Computed values

We ran ωB97M-V//r2SCAN+rVV10 with a CCSD(T) cluster correction on the reaction O-Sb(NMe2)2* + H2S → O-Sb(NMe2)(SH)* + HNMe2 (co-reactant's ligand exchange; following O-H* + Sb(NMe2)3 → O-Sb(NMe2)2* + HNMe2; the grafted Sb is bonded to one O of the surface) on hydroxylated α-cristobalite SiO$_2$(101) with 4.9 single silanols per nm² (1.63 nm² surface cell) (remark: not checked against measurements) and found that its pre-reaction adsorption energy, negative when bound is -0.39 eV, its energy of the separated products relative to the separated reactants is -0.35 eV, its reaction energy to the adsorbed product state, referenced to the separated reactants, before desorption is -0.75 eV and its desorption energy E$_{des}$ (gaseous product) is 0.41 eV.
We ran rev-vdW-DF2//r2SCAN+rVV10 on the etch step (*Si)(*SiH)2SiBr + Br(g) → (*SiH)2SiBr2 + *Si• (Br• breaking the Si-Si back bond) on Si(110) with one H bonded to every outermost Si atom (1.25 nm² surface cell) (remark: not checked against measurements; without the halogen atom's spin-orbit coupling) and found that its binding energy of the reactant on the surface before reaction (negative if bound) is -0.60 eV and its energy of reaction, separated reactants to product is -1.08 eV.